AlAs in F-43m, recoiling Al atom, bonded to 4 As, 144-atom cell at 0 K, kicked about 3° off [111], 3° from pointing at a bonded neighbour, on a line that passes 0.1 Å from the As atom 2.5 Å ahead, one trajectory after a recoil of 24.8 eV / r²SCAN molecular dynamics / kinetic energy of the struck atom (at 37.09 fs): 6.10 eV / kinetic energy of the struck atom (at 54.31 fs): 5.78 eV / kinetic energy of the struck atom (at 81.99 fs): 1.64 eV / kinetic energy of the struck atom (at 122.46 fs): 0.33 eV / kinetic energy of the struck atom (at 180.34 fs): 0.59 eV / kinetic energy of the struck atom (at 272.87 fs): 0.12 eV
antimony tritelluride, PKA on the Te sublattice, tetradymite structure, PKA bonded to 3 Sb, 140-atom supercell at 0 K, r2SCAN+rVV10 lattice constants, recoil direction [-0.48 1 -0.52 -0.01], 46° off the nearest bond direction, impact parameter 0.2 Å to the Te atom 4.3 Å ahead, single trajectory at a PKA energy of 14.3 eV / r²SCAN molecular dynamics / kinetic energy of the struck atom (at 7.62 fs): 14.06 eV / kinetic energy of the struck atom (at 12.51 fs): 13.65 eV / kinetic energy of the struck atom (at 17.49 fs): 13.02 eV / kinetic energy of the struck atom (at 25.22 fs): 11.73 eV / kinetic energy of the struck atom (at 36.23 fs): 10.07 eV / kinetic energy of the struck atom (at 54.71 fs): 6.22 eV
disilicon dinitride oxide, PKA on the O sublattice, sinoite-type, c < b < a setting, 2-coordinated by Si, 200-atom cell, T = 0 K, PKA aimed ~3° off a bond axis, towards the bonded neighbour, 3° from the closest bond direction, 84° from c, passing 0.1 Å from the Si atom 1.6 Å ahead, one run, E_PKA = 51.4 eV / r²SCAN molecular dynamics (remark: the pseudopotentials are a few % off in the closest collision) / kinetic energy of the struck atom (at 27.65 fs): 4.48 eV / kinetic energy of the struck atom (at 42.01 fs): 2.14 eV / kinetic energy of the struck atom (at 63.47 fs): 1.40 eV / kinetic energy of the struck atom (at 92.6 fs): 0.30 eV / kinetic energy of the struck atom (at 140.19 fs): 0.08 eV / kinetic energy of the struck atom (at 210.32 fs): 0.06 eV